First-principles data

Compound; Symmetry; Theory; Lattice strain on going from bulk to free-standing monolayer [%]; Bulk interlayer spacing [Å]; Shortest interatomic distance between layers [Å]
GeP2S6; R3; r2SCAN+rVV10; 0.2; 6.38; 3.70